First-principles data

Hf₀.₅Zr₀.₅O₂:La (6.25 cat%) in the monoclinic P21/c phase with compensating V_O on 1.56% of sites, clamped to the polar phase's (111) plane at +1% biaxial strain, in its own lowest orientation, one quasi-random Hf15Zr15La2O63 cell by GGA-PBEsol (remark: not checked against measurements) -> ΔE vs. polar Pca21 film 25.3 meV per formula unit
Ca-doped antipolar orthorhombic Pbca Hf₀.₅Zr₀.₅O₂ with 3.12% Ca on the cation sites and 1.56% charge-compensating O vacancies on the O sites, clamped to the polar phase's (111) plane at -3% biaxial strain, in its own lowest orientation, one quasi-random Zr16Hf15CaO63 cell by r2SCAN meta-GGA (remark: not checked against measurements) -> ΔE vs. polar Pca21 film -22.0 meV per formula unit
Ti-substituted Pbca Hf₀.₅Zr₀.₅O₂ (antipolar orthorhombic), Ti/(all cations) = 6.25%, clamped to the polar phase's (001) plane at -3% biaxial strain, in its own lowest orientation, one quasi-random Hf15Zr15Ti2O64 cell by DFT-LDA (remark: not checked against measurements) -> ΔE vs. polar Pca21 film -89.5 meV per formula unit
germanium-doped tetragonal-phase ZrO₂ (P42/nmc), doping level 6.25% of cation sites, clamped to the polar phase's (001) plane at +2% biaxial strain, in its own lowest orientation, one quasi-random Zr30Ge2O64 cell by DFT-LDA (remark: the same calculation in r2SCAN+rVV10 missed its lab check; the tetragonal cell is distorted, and is tetragonal only on average) -> ΔE vs. polar Pca21 film -15.0 meV per formula unit
P21/c-Hf₀.₅Zr₀.₅O₂, clamped to the polar phase's (001) plane at 0% biaxial strain, in its own lowest orientation, one quasi-random Hf16Zr16O64 cell by GGA-PBEsol (remark: not checked against measurements) -> ΔE vs. polar Pca21 film -50.7 meV per formula unit
nonpolar orthorhombic Pbcn polymorph of HfO₂ at an Si cation fraction of 6.25%, clamped to the polar phase's (001) plane at 0% biaxial strain, in its own lowest orientation, one quasi-random Hf30Si2O64 cell by GGA-PBEsol (remark: not checked against measurements) -> ΔE vs. polar Pca21 film 70.2 meV per formula unit
P21/c-ZrO₂, clamped to the polar phase's (001) plane at +1% biaxial strain, in its own lowest orientation by GGA-PBEsol (remark: not checked against measurements) -> ΔE vs. polar Pca21 film -51.8 meV per formula unit
vacancy-compensated Sr-doped Pca2₁ ZrO₂, Sr on 3.12% of cation sites and vacancies on 1.56% of O sites, clamped to the polar phase's (001) plane at 0% biaxial strain, in its own lowest orientation, one quasi-random Zr31SrO63 cell by GGA-PBEsol (remark: not checked against measurements) -> ΔE vs. polar Pca21 film 0.0 meV per formula unit
Sc-doped antipolar orthorhombic Pbca ZrO₂ with 6.25% Sc on the cation sites and 1.56% charge-compensating O vacancies on the O sites, clamped to the polar phase's (001) plane at -1% biaxial strain, in its own lowest orientation, one quasi-random Zr30Sc2O63 cell by r2SCAN meta-GGA (remark: not checked against measurements) -> ΔE vs. polar Pca21 film -12.1 meV per formula unit
monoclinic (P21/c) HfO2 with Al on 6.25% of the cation sites and compensating vacancies on 1.56% of the O sites, clamped to the polar phase's (001) plane at -1% biaxial strain, in its own lowest orientation, one quasi-random Hf30Al2O63 cell by DFT-LDA (remark: not checked against measurements) -> ΔE vs. polar Pca21 film -35.1 meV per formula unit
tetragonal P42/nmc HfO₂ with Ca substituting 3.12% of the cation sites and charge-compensating vacancies on 1.56% of the O sites, clamped to the polar phase's (111) plane at -2% biaxial strain, in its own lowest orientation, one quasi-random Hf31CaO63 cell by r2SCAN meta-GGA (remark: the same calculation in r2SCAN+rVV10 missed its lab check; the tetragonal cell is distorted, and is tetragonal only on average) -> ΔE vs. polar Pca21 film 20.2 meV per formula unit
tetragonal P42/nmc HfO₂ with Mg substituting 3.12% of the cation sites and charge-compensating vacancies on 1.56% of the O sites, clamped to the polar phase's (001) plane at -1% biaxial strain, in its own lowest orientation, one quasi-random Hf31MgO63 cell by r2SCAN meta-GGA (remark: the same calculation in r2SCAN+rVV10 missed its lab check; the tetragonal cell is distorted, and is tetragonal only on average) -> ΔE vs. polar Pca21 film 57.3 meV per formula unit